Computed values

According to ωB97X-D3(BJ), gaseous BBr2NHNH2 has a dipole moment of 1.60 D.
At the r2SCAN+rVV10 on rescaled PBEsol geometries level, the densely packed B-step with triangular microfacets on the N termination of the (111) surface of NTi in Fm-3m, #225 (single-height step on vicinal (221) with 8.6 Å wide terraces, no reconstruction, PBEsol lowest-energy edge at midpoint chemical potentials, minimum coordination number 3 at N, N-deficient by 0.67 atoms per repeat unit with respect to the bulk and terraces) (remark: this method missed its lab check; the unreconstructed terrace may be unstable against steps) shows a step formation energy per period at chemical potentials midway between the elemental limits of -210 meV, a step energy per unit length at chemical potentials midway between the pure-element limits of -70.3 meV/Å, a ledge energy per edge period in equilibrium with a pure titanium reservoir of -1574 meV and a ledge energy per edge period in equilibrium with a pure nitrogen reservoir of 1153 meV.
According to r2SCAN-D4//rev-vdW-DF2, solid Ti(C8H11)Br3 (C8H11 has SMILES Cc1cc[c-](C)c1C) (P-1 phase, molecular solid, 2 formula units in each primitive cell) (remark: the same calculation in rev-vdW-DF2 missed its lab check on differences between like compounds; melting and decomposition are ignored; this method overstates metal-organics' vapor pressures, on average over tenfold) has a log10 vapour pressure (Pa) at 25 °C of 0.4, a log10 vapour pressure (Pa) at 75 °C of 2.6, a log10 vapour pressure (Pa) at 125 °C of 4.2, a log10 vapour pressure (Pa) at 175 °C of 5.5 and a subl. temp. (VP = 1 mmHg) of 336 K.
According to r2SCAN+rVV10, the reaction O-H* + O-Sn(NMe2)3* → (O)2Sn(NMe2)2* + HNMe2 (later ligand exchange; following O-H* + Sn(NMe2)4 → O-Sn(NMe2)3* + HNMe2; the grafted Sn is bonded to one O of the surface) on bixbyite In$_2$O$_3$(111) with a bridging hydroxyl coverage of 3.4 OH/nm² (surface cell area 1.78 nm²) (remark: the saddle covers only a later part of the step) has a q$_{Bader}$ of the reacting In atom at the TS of 1.93 e, a q$_{Bader}$ of the reacting O atom at the TS of -1.28 e, a q$_{Bader}$ of the reacting H atom at the TS of 0.41 e, a q$_{Bader}$ of the reacting Sn atom at the TS of 2.26 e and a q$_{Bader}$ of the reacting N atom at the TS of -1.10 e.